DFT results

r²SCAN+rVV10 gives zinc-blende-type AlN alloyed with Be and Ti at cation fractions of 8.33% and 8.33%, respectively (stress-free, one quasi-random Al40Be4Ti4N48 cell) an Al effective coordination number of 4.0, an average length of bonds to Al of 1.888 Å, a Ti effective coordination number of 4.0, an average length of bonds to Ti of 1.911 Å, a Be effective coordination number of 3.8 and an average length of bonds to Be of 1.823 Å.

r²SCAN gives (101̄0) cleavage with H occupying interstitial sites on the fracture plane in trisilicon tetranitride (space group P6₃/m) (β-Si3N4-type structure, 4.53 H per nm² or 1 per primitive cell of the plane, neutral cell, cut between atomic planes 1.24 Å apart, with Si outermost on both sides) (remark: not checked against measurements; may depend on the slab's thickness) a change in relaxed work of separation per H atom (bulk-to-surface segregation energy, negative if embrittling) of -3.50 eV, a relaxed (W_sep − W_sep,pure)/W_sep,pure of -51.6 % and an ideal work of separation to form two relaxed surfaces of 2.38 J/m².

harmonic transition-state theory on RPBE//rev-vdW-DF2 gives the reaction HN(CH3)2* → N(CH3)2* + H* on Al-terminated γ-TiAl(110) precovered with 8.8 C per nm² (1.37 nm² cell) (remark: the surface itself rearranges; the layer rearranges into a lower form than its reference; an adsorbed state may be short-lived; the layer has a lower arrangement that the search missed; counts from the reactant's rearranged layer; may include a further rebuilding of the surface; the layer is metastable) a log₁₀(k_−1/s⁻¹), reverse step, per site with θ = 1 for each reacting adsorbate, T = 300 °C of 3.3.

ωB97X-D3(BJ) gives the gas-phase protolysis NbHCl4 + H2 → NbH2Cl3 + HCl a Nb–H internuclear separation for the new bond in the first-listed product of 1.72 Å, a Nb–H Mayer bond order in the first product (new bond) of 0.94, a q_Hirshfeld(Nb) in product 1 of 0.67 e, a H–Cl internuclear separation for the new bond in the second-listed product of 1.28 Å and a second-product Mayer bond order for the newly created H–Cl bond of 0.99.